Computed values

Formula	Space group	System	Method	Conduction-band effective mass [m0]
SrScAgTe3	Cmcm	-	DFT (r2SCAN)	0.68
O	P4_12_12	under 2 GPa pressure	rVV10	1.37